crystal & system & method & shortest bond length from Zn to the ligand's phosphoryl O [Å] & longest bond length from Zn to the ligand's phosphoryl O [Å] & shortest bond length from Zn to water [Å] & longest bond length from Zn to water [Å] \\
\hline
[Zn(C2H5O7P2)(H2O)4]⁻ anion in water & octahedral, singlet, ligand bound by 2 phosphoryl O, protonated at alcohol O and phosphoryl O; ligand, in any protonation state: 1-hydroxyethane-1,1-diphosphonate & B3LYP-D4/C-PCM with no outer waters & 2.049 & 2.095 & 2.141 & 2.178 \\